Simulation summary

At the PBE0 level, an oxygen–hafnium divacancy (V_{O}–V_{Hf}) in monoclinic HfO₂ (remark: the host may rearrange around v_Hf–v_O(0); the host may rearrange around v_Hf(-2)) shows an association energy (energy cost of separating the pair) for V_{Hf}⁻² + V_{O}⁺² ⇌ (V_{Hf}–V_{O})⁰ of 2.63 eV.